DFT results

Q: What does r2SCAN+U+rVV10 give for FePO₄·H₂O (No. 15)?
A: The magnetic moment is 0.00 μB per atom.

Q: What does r2SCAN+U+rVV10 give for K3Fe4Cl12 (Pm) (remark: the magnetic order is undecided)?
A: The largest atomic magnetic moment is 3.90 μB, the saturation magnetisation μ_0M_s is 0.19 T, the magnitude of the spin polarization at the Fermi level is 59 % and the min(E_non-FM) − EFM is -2 meV per magnetic atom.